Calculated properties

DFT (r2SCAN) run on PdSi12As6(0001) surface [R-3, no. 148] finished: ionization potential = 4.93 eV
DFT (r2SCAN) run on MgAs4(103) surface [P4_12_12, no. 92] finished: ionization potential = 5.07 eV
DFT (r2SCAN) run on Cu2HgSnTe4 [I-42m], (001) surface finished: ionization potential = 4.80 eV
DFT (r2SCAN) run on SrCrO4 [I41/a], (123) surface, no spin finished: ionization potential = 7.47 eV